DFT results

Formula & Space group & System & Theory & Remark & Result \\
\hline
alpha-NiMoO₄ & - & Mn at the Ni position (Mn_Ni) (site 1 of 2), 1 in 4 & DFT (LDA) & - & total spin moment ms of the cell 7 Bohr magnetons; maximum spin magnetic moment on a single atom 1.740 Bohr magnetons \\
cubic GdCu₄In & F4̄3m & Ca at the Gd position (Ca_Gd), 1 in 4 & HSE12s & doubtful & total spin moment ms of the cell 21.5 Bohr magnetons; maximum spin magnetic moment on a single atom 6.948 Bohr magnetons \\
awaruite (Ni₃Fe) & - & Hf at the Ni position (Hf_Ni), 1 in 24 & MS1 & doubtful & total spin moment ms of the cell 40.18 Bohr magnetons \\
trigonal GaBP₂ & P3m1 & neutral vacancy on the Ga sublattice (V_Ga) (site 2 of 2), 32-atom cell & DFT (PBEsol) & doubtful: the moment doesn't fit the electron count, so bands are partly filled on this k-mesh & total spin moment ms of the cell 0.871 Bohr magnetons; maximum spin magnetic moment on a single atom 0.050 Bohr magnetons \\
Rb2Li2ZrTe4 & C2 & neutral Li vacancy (site 2 of 2), 36-atom cell & DFT (PBEsol) & doubtful & total spin moment ms of the cell 0.492 Bohr magnetons; maximum spin magnetic moment on a single atom 0.050 Bohr magnetons \\
orthorhombic ordered PbSe₀.₅Te₀.₅ & Pmmn & neutral Pb antisite on the Te site (Pb_Te), 32-atom cell & DFT (PBEsol) & doubtful & total spin moment ms of the cell 0.249 Bohr magnetons; maximum spin magnetic moment on a single atom 0.062 Bohr magnetons \\
Sm3AlC & Pm-3m & neutral Al vacancy, 40-atom cell & HISS & doubtful & total spin moment ms of the cell 122.8 Bohr magnetons \\
monoclinic Na₃Mn₂SbO₆ & C2/m & neutral vacancy on the Sb sublattice (V_Sb), 48-atom cell & DFT (LDA) & - & total spin moment ms of the cell 1 Bohr magnetons; maximum spin magnetic moment on a single atom 4.729 Bohr magnetons \\